CoIrAl2 [Fm-3m, No. 225] by DFT (r2SCAN) → atomic volume 12.6 Å³ per atom
Hf2NbN3 [C2/m, No. 12] by DFT (r2SCAN) → atomic volume 11.3 Å³ per atom